DFT results

Formula  Symmetry  Theory  Result
strontium platinum silicide SrPt4Si12  Im-3  r²SCAN  interband ε2 (0.5 eV) 134; interband ε2 (0.75 eV) 64; interband ε2 (1 eV) 48; interband ε2 (1.25 eV) 27; interband ε2 (1.5 eV) 14; interband ε2 (2 eV) 9.7
intermetallic CrRh  Cmmm  r²SCAN  interband ε2 (3 eV) 25; interband ε2 (5 eV) 8.9